ClCuIO2Sr2 (100) surface (I4mm, tetragonal), 9.9 Å film | r2SCAN meta-GGA | work function Φ: 4.4 eV
Pt2NiAg, (11-20) film, about 8 Å thick, with Cu for the outermost Ag | GGA-PBEsol | average nearest-neighbor distance: 2.527 Å | height difference Δz between the highest and lowest atoms: 6.565 Å | substituent–host nearest-neighbor distance in the film: 2.578 Å
Mn4Co5Ni (P4/mmm) | PET-OMat-S (machine-learned potential) | single-crystal elastic constant C44: 116.9 GPa | ν (Hill average): 0.297
Ge2NbSb2V (P4mm, tetragonal), Zr_{Nb} defect, 1 in 4 | r2SCAN meta-GGA | cell parameter a: 3.694 Å | c-axis length: 8.118 Å | average nearest-neighbor distance at the 9-coordinate dopant site: 2.875 Å | change in cell volume per atom: 1.343 %
Pd3PtW2 (Pmm2, orthorhombic) | MS0 (remark: doubtful: it includes the strain energy of another functional's geometry) | ΔEf: -0.2 eV atom⁻¹
Al8CoRu7 (Cmmm, orthorhombic) | HSE06 hybrid DFT | electronic density of states near the Fermi level (within about 0.4 eV): 0.553 states/eV per atom
CaRuCoSi2 (I-4m2), (100) surface, 12.0 Å film | HSEsol | work function Φ: 4.2 eV
GeHfNb2 (001) surface (Cmcm, orthorhombic), 8.1 Å film | HSE06 hybrid DFT | electronic density of states near the Fermi level (within about 0.2 eV): 0.716 states/eV per atom
Al4Cu2Ti3 (110) surface (C2/m, monoclinic), 11.2 Å film | HSE06 hybrid DFT (remark: doubtful: it includes the strain energy of another functional's geometry) | surface energy per unit area: 2.0 J/m^2
La2ZnSi (P21/m), neutral C interstitial, 32-atom cell, from the pure elements | r2SCAN meta-GGA | E_form: 0.4 eV
Ag2GeSTe2 (010) surface (Cmc21, orthorhombic), 10.9 Å film | HSE06 hybrid DFT | computed VBM–CBM gap: 1.2 eV
Pd8Si (I4/mmm, tetragonal) | SOGGA | electronic density of states near the Fermi level (within about 0.4 eV): 0.971 states/eV per atom